the second intermediate in the aqueous cleavage of the Ge-H bond of Ge(GeH3)2F-H (a cluster model of germanium) by OH⁻, 3 further explicit waters, etchant at 1 mol/L, associative path; at this point: with the bond broken and a new group on the center by B3LYP-D4/C-PCM → internuclear distance of the scissile Ge–H bond to the leaving group 3.473 Å, Ge–O distance to the incoming group 1.800 Å, ∠(new bond, bond to LG) 41 deg
gaseous GeHEt2⁻, singlet, anion of: diethylhydridogermanium by ωB97X-D3(BJ) → centre-to-ligand Ge–H distance 1.622 Å, centre-to-ligand Ge–C distance 2.047 Å, bond angle ∠(C–Ge–C) 98 deg, smallest carbon–germanium–hydrogen angle 95 deg, maximum bond angle θ(C-Ge-H) 96 deg
gaseous GeH2F2⁻, doublet, anion of: difluorogermane by ωB97X-D3(BJ) → centre-to-ligand Ge–H distance 1.562 Å, centre-to-ligand Ge–F distance 1.907 Å, bond angle ∠(F–Ge–F) 167 deg, F–Ge–H angle 94 deg, bond angle ∠(H–Ge–H) 110 deg